Simulation summary

When La2Y3LuO9 [Cm] is calculated with PBE (remark: doubtful), the harmonic average of the effective mass of holes over crystal directions is 6.622 m_0.

When Ge2ZrTiO6 [I4mm] is calculated with PBE, the harmonic average of the effective mass of holes over crystal directions is 0.683 m_0.

We ran PBE+U on rutile NiF₂ [P4₂/mnm] (remark: doubtful) and found that its harmonic average of the effective mass of holes over crystal directions is 2.298 m_0.

When alpha-PbO2-type SnO₂ [Pbcn] is calculated with SCAN (remark: doubtful), the harmonic average of the effective mass of holes over crystal directions is 2.258 m_0.

We ran RPBE+U on cubic Ca₃VSe₄ [Pm-3m] and found that its harmonic average of the effective mass of holes over crystal directions is 0.412 m_0 and its largest atomic spin magnetic moment is 2.766 μB.

When rhombohedral PbMg₃S₄ [R3m] (at p = 3 GPa) is calculated with r2SCAN (remark: doubtful), the harmonic average of the effective mass of holes over crystal directions is 2.081 m_0.

We ran PBE+D3 on rhombohedral Zn₂STe [R3m] (+1.6% equibiaxial strain in (0001)) and found that its harmonic average of the effective mass of holes over crystal directions is 0.190 m_0, its strain energy per atom is 4.381 meV/atom and its half-trace of the in-plane stress tensor (compression negative) is 1.783 GPa.

When Ti2N2O [Cmc21] is calculated with PBEsol (remark: doubtful), the harmonic average of the effective mass of holes over crystal directions is 2.008 m_0.

We ran mBJ on rhombohedral Ge₅SnN₈ [R-3m] (remark: doubtful) and found that its harmonic average of the effective mass of holes over crystal directions is 0.953 m_0.

When Cr2O3 [R-3c] (-2% biaxial strain in the (10-10) plane) is calculated with PBEsol (remark: doubtful), the harmonic average of the effective mass of holes over crystal directions is 4.592 m_0.

When tetragonal Ba₂ZrTiO₆ [P4/mmm] (+1% equibiaxial strain in (100)) is calculated with LDA (remark: doubtful), the harmonic average of the effective mass of holes over crystal directions is 1.270 m_0.

We ran r2SCAN on rhombohedral TlYS₂ [R-3m] and found that its harmonic average of the effective mass of holes over crystal directions is 0.355 m_0 and its temperature of fusion (T_fus) is 1509 K.

We ran PBE on rhombohedral Li₂TaSbO₆ [R-3] and found that its harmonic average of the effective mass of holes over crystal directions is 2.270 m_0, its Voigt–Reuss–Hill shear modulus is 102.5 GPa, its Young's modulus (Voigt–Reuss–Hill average) is 249.6 GPa, its C11 is 271.1 GPa and its C12 is 57.39 GPa.

When 15R-SiC [R3m] ((0001) biaxial strain, ε∥ = +1.5%, ε⊥ = 0) is calculated with BLYP, the harmonic average of the effective mass of holes over crystal directions is 0.522 m_0. As measured, unstrained SiC (α, hexagonal, P63mc) has a hole mass of 1 m_e.

We ran PW91 on tetragonal InAl₂PAs₂ [I-4m2] (at p = 1 GPa) and found that its harmonic average of the effective mass of holes over crystal directions is 0.196 m_0.

When rhombohedral Li₂TaNbO₆ [R3] is calculated with PBEsol, the harmonic average of the effective mass of holes over crystal directions is 2.109 m_0.

We ran vdW-DF-C09 on tetragonal NaScTi₂O₆ [P4/mmm] and found that its harmonic average of the effective mass of holes over crystal directions is 1.149 m_0.

We ran rVV10 on trigonal W₂MoO₆ [P3m1] (remark: doubtful: the gap is so narrow that the bands may be inverted) and found that its harmonic average of the effective mass of holes over crystal directions is 0.491 m_0.

We ran PBEsol on NaSbSe2 [R-3m] (remark: doubtful) and found that its harmonic average of the effective mass of holes over crystal directions is 0.659 m_0.

When cubic K₂CuBiBr₆ [Fm-3m] (at p = 2 GPa) is calculated with RPBE, the harmonic average of the effective mass of holes over crystal directions is 0.391 m_0.

We ran PBEsol on LiGdSe2 [R-3m] and found that its harmonic average of the effective mass of holes over crystal directions is 0.493 m_0 and its largest atomic spin magnetic moment is 6.773 μB.

When Ga5AlAs6 [Pmm2] is calculated with PBEsol, the harmonic average of the effective mass of holes over crystal directions is 0.096 m_0.

When orthorhombic InI [Cmcm] (+0.8% strain applied along the [010] axis) is calculated with rev-vdW-DF2 (remark: doubtful), the harmonic average of the effective mass of holes over crystal directions is 0.277 m_0.

When monoclinic Li2ZrO3 [C2/c] (+1% biaxial strain in the (001) plane) is calculated with mBJ (remark: doubtful), the harmonic average of the effective mass of holes over crystal directions is 1.780 m_0.